formula, space group, functional, incompressibility [GPa]
CdBe4Te5, Pmn21, r2SCAN, 54